Calculated properties

C14Cl2F8 in #14 was studied in the Bethe-Salpeter equation for an X-ray absorption spectrum (on r2SCAN's bands) (remark: at one of C's 7 sites), where its σ_abs at the first C K-edge XAS peak (BSE) equals 3.00 Mb. Within the Bethe-Salpeter equation for an X-ray absorption spectrum (on r2SCAN's bands), salt of tartar in #194 is found to have a σ_abs at the first C K-edge XAS peak (BSE) of 8.70 Mb.